DFT results

La6Bi3SbTe2 in C2/m by r²SCAN+rVV10 => formation energy from the elements -1.5 eV per atom
ZrNi3Zn9 in C2/m by DFT (r2SCAN) => shortest Ni–Zn bond length 2.43 angstrom, shortest Zr–Zn bond length 2.91 angstrom
Ho7Co4InGe12 in P4/m by DFT (r2SCAN) => absolute value of eQV_zz/h at the indium nucleus 198 MHz, position of the highest-frequency peak in the indium NQR spectrum 33.0 MHz
YBiIrO6 in P-31c, 193Ir Mössbauer effect by DFT (r2SCAN) => Ir Mössbauer shift δ (w.r.t. Ir metal) 0.62 mm/s